DFT results

4Hb-tantalum diselenide, phosphorus-for-selenium substitution (site 1 of 2), 1 of 24 replaced / BEEF-vdW (remark: doubtful: it includes the strain energy of another functional's geometry) / substitutional energy 0.69 eV
GeGa4Se7 (Pc), chlorine-for-selenium substitution (site 2 of 7), 1 of 28 replaced / SevenNet-l3i5 (machine-learned potential) / substitutional energy -0.10 eV
orthorhombic perovskite calcium titanate, barium-for-calcium substitution, 1 of 8 replaced / DFT-r2SCAN / substitutional energy 1.05 eV
delta-Al3Ni2 (P-3m1), As substituting for Ni, 1 in 18 / PET-OMat-S (machine-learned potential) / substitutional energy 2.29 eV
WNb2S4Se2, antimony-for-selenium substitution in a sheet, 1 of 8 replaced / DFT (LDA) (remark: doubtful: it includes the strain energy of another functional's geometry) / substitutional energy 1.65 eV
Zr3Hf2Sb3 (P63/mcm), tantalum-for-hafnium substitution, 1 of 8 replaced / DFT-r2SCAN / substitutional energy 0.84 eV
In7Te10 (R32), Ti substituting for In (site 1 of 3), 1 in 14 / DFT-PBEsol / substitutional energy 0.93 eV
beta-Y2Si2O7 (C2/m), Mo substituting for Si, 1 in 6 / r²SCAN+rVV10 / substitutional energy 4.84 eV
Ga5InPAs5 (Pm), aluminum-for-gallium substitution (site 4 of 5), 1 of 10 replaced / DFT-HSE06 / substitutional energy -0.32 eV
dihafnium sulfide (Hf2S) (P63/mmc), manganese-for-hafnium substitution, 1 of 16 replaced / r²SCAN+rVV10 / substitutional energy 0.95 eV
Zr6IrSn2 (P-62m), Pb substituting for Sn, 1 in 6 / DFT-HSE06 / substitutional energy 0.70 eV
ZnCdMgO3 (C2/m), silver-for-magnesium substitution, 1 of 6 replaced / DFT-r2SCAN / substitutional energy 6.00 eV
Hf3Ge2 (P4/mbm), Au substituting for Ge, 1 in 12 / optB86b-vdW (remark: doubtful: it includes the strain energy of another functional's geometry) / substitutional energy 0.98 eV
PtIn2 (Fm-3m), Ga substituting for In, 1 in 16 / DFT-HSE06 / substitutional energy 0.12 eV
Pd6Y2P3 (P31m), hafnium-for-yttrium substitution, 1 of 6 replaced / DFT-r2SCAN / substitutional energy 1.88 eV
yttrium tetraboride (YB4) (P4/mbm), lanthanum-for-yttrium substitution, 1 of 8 replaced / DFT-PBEsol / substitutional energy 0.28 eV
potassium vanadium antimonide (KV3Sb5) (P6/mmm), gallium-for-antimony substitution (6-fold site), 1 of 15 replaced / PET-MAD-S 1.6 (machine-learned potential) / substitutional energy -0.18 eV
Pb4SSe3 (P-1), Sb substituting for S, 1 in 4 / PET-OMAD-S (machine-learned potential) / substitutional energy 1.52 eV
AlB2-type titanium diboride, platinum-for-titanium substitution, 1 of 8 replaced / MACE-MPA-0 (machine-learned potential) / substitutional energy 5.09 eV
Al9CuAgTi (P4mm), gallium-for-aluminum substitution (next to 8 Al, 2 Cu and 2 Ti), 1 of 36 replaced / PET-OMAD-S (machine-learned potential) / substitutional energy 0.00 eV
Pd3Al (I4/mcm), Sn substituting for Al, 1 in 8 / DFT-r2SCAN / substitutional energy 0.78 eV
NiRh5Ta2 (Pbam), platinum-for-nickel substitution, 1 of 4 replaced / PET-OMat-S (machine-learned potential) / substitutional energy -0.63 eV
GaRu2La5 (Fmmm), yttrium-for-lanthanum substitution (site 1 of 3), 1 of 20 replaced / DFT-PBEsol / substitutional energy -0.06 eV
SnGaMg5 (P4/mmm), zinc-for-gallium substitution, 1 of 8 replaced / PET-OMAD-S (machine-learned potential) / substitutional energy 0.20 eV